Calculated properties

RPA@PBEsol run on PtCoMn2 [No. 123] (remark: doubtful: it includes the strain energy of another functional's geometry) finished: mixing energy relative to Co3Pt and Mn3Pt in the Pm-3m structure = 33.02 meV atom⁻¹